Simulation summary

[r2SCAN meta-GGA] monoclinic WRuB [C2/m], 99Ru Mössbauer resonance: Ru isomer shift δ (vs. Ru metal) = -0.16 mm/s, quadrupole coupling eQV_zz at the Ru site = 0.39 mm/s, electric field gradient (EFG) V_zz at ruthenium nuclei = 5.01 ×10²¹ V/m², electric field gradient asymmetry η at the ruthenium nucleus = 0.90
[r2SCAN shifted to the HSE06 gap] cubic CrSbTe [P2₁3]: coefficient of direct absorption for 589 nm light = 44 per μm, ideal solar cell efficiency η (thickness L = 0.5 μm, direct absorption) = 20.0 %
[r2SCAN+rVV10] monoclinic Rb₂Na₃TlI₆ [C2/m]: average atomic basin volume of rubidium from Bader analysis = 29.4 Å^3, average atomic basin volume of sodium from Bader analysis = 10.6 Å^3, average atomic basin volume of thallium from Bader analysis = 34.8 Å^3, average atomic basin volume of iodine from Bader analysis = 57.2 Å^3
[r2SCAN+U+rVV10] monoclinic Rb₃Cd₂CrCl₉ [C2/m]: distance to the convex hull = 21 meV atom⁻¹, mass density = 3.52 g cm⁻³
[r2SCAN meta-GGA] tetragonal La₂ScIr₄Ga₃ [P-4m2]: imaginary part of the interband dielectric function at 3 eV = 17, imaginary part of the interband dielectric function at 5 eV = 9.2
[r2SCAN+rVV10] triclinic C₁₅H₁₈FeLiN [P-1]: m_h* along [111] = 33 mₑ
[r2SCAN meta-GGA] hexagonal Sc₆PdBi₂ [P-62m]: electron occupation of the 3d subshell per scandium atom = 1.8, centroid of the occupied Sc 3d PDOS (E_F = 0) = -1.61 eV, electron occupation of the 4d subshell per palladium atom = 9.2, centroid of the occupied Pd 4d PDOS (E_F = 0) = -3.81 eV, electron occupation of the 6s subshell per bismuth atom = 1.7, centroid of the occupied Bi 6s PDOS (E_F = 0) = -11.72 eV
[r2SCAN shifted to the HSE06 gap] monoclinic Ag₂Mn₂GeS₆ [C2/m]: theoretical blueshift of the absorption onset from the bandgap = 0.26 eV, photon energy at which the direct absorption coefficient reaches 10 μm⁻¹ = 1.27 eV, coefficient of direct absorption for 589 nm light = 17 per μm, ideal solar cell efficiency η (thickness L = 0.5 μm, direct absorption) = 22.1 %
[r2SCAN meta-GGA] orthorhombic ordered Ba₀.₅Ca₀.₅Sn [Cmcm]: real part ε_1 of the complex permittivity for 633 nm light = 12, imaginary part of the relative permittivity at 633 nm = 19
[r2SCAN meta-GGA] Pt2CuIn [P4/mmm]: second-order elastic constant C11 = 258 GPa, second-order elastic constant C12 = 150 GPa, second-order elastic constant C13 = 161 GPa, second-order elastic constant C33 = 250 GPa, second-order elastic constant C44 = 80.9 GPa, second-order elastic constant C66 = 97.3 GPa
[r2SCAN meta-GGA] ScAg2Ga [F-43m]: imaginary part of the interband dielectric function at 3 eV = 8.8, imaginary part of the interband dielectric function at 5 eV = 8.3
[r2SCAN meta-GGA] orthorhombic LaPdAl₄ [Cmcm]: real part ε_1 of the complex permittivity for 633 nm light = -5.0, imaginary part of the relative permittivity at 633 nm = 24